{"formula": "Cs2Cd2SbBi", "sg": "#99", "xc": "revTPSS", "E_form [eV/atom]": -0.4}
{"formula": "double perovskite NaBa2O6I", "xc": "rSCAN", "E_form [eV/atom]": -2.1}
{"formula": "Pb2Zn5S7", "sg": "#160", "xc": "PBEsol+D3(BJ)", "remark": "doubtful: it includes the strain energy of another functional's geometry", "E_form [eV/atom]": -0.7}
{"formula": "MoPd5Te", "sg": "P4/mmm", "xc": "TM", "remark": "doubtful: it includes the strain energy of another functional's geometry", "E_form [eV/atom]": -0.1}
{"formula": "Mo2NiCuAl4", "sg": "#38", "xc": "r²SCAN", "E_form [eV/atom]": -0.2}
{"formula": "CsTaSb2O8", "sg": "#12", "xc": "SevenNet-l3i5+D3(BJ) (machine-learned potential)", "E_form [eV/atom]": -1.7}
{"formula": "FeCoGa", "sg": "#107", "xc": "r²SCAN", "remark": "doubtful", "E_form [eV/atom]": -0.1}
{"formula": "WIn8", "sg": "I4/mmm", "xc": "rev-vdW-DF2", "remark": "doubtful: it includes the strain energy of another functional's geometry", "E_form [eV/atom]": 0.4}
{"formula": "Ga7P4As3", "sg": "#160", "xc": "GGA-PBEsol", "E_form [eV/atom]": -0.4}
{"formula": "Pt2PdMn3", "sg": "#156", "xc": "GGA-PBEsol", "remark": "not the ground state", "E_form [eV/atom]": 0.1}
{"formula": "NbCu", "sg": "#129", "xc": "SCAN", "E_form [eV/atom]": 0.2}
{"formula": "Cs2NaZnF6", "sg": "#225", "xc": "HSE06", "E_form [eV/atom]": -2.4}